Calculated properties

| crystal | method | remark | result |
|---|---|---|---|
| rhombohedral GeTe(11-20) on top of cubic BN(100) | r2SCAN+rVV10 | - | work of separation 0.925 J/m²; shortest distance across 1.89 Å |
| Pt(111) on top of SrZn2P2(0001) | r2SCAN+rVV10 | this method failed a lab check: work of separation | work of separation 2.21 J/m² |